B3LYP gives hcp lutetium a spin moment at the Lu site of 0.33 Bohr magnetons.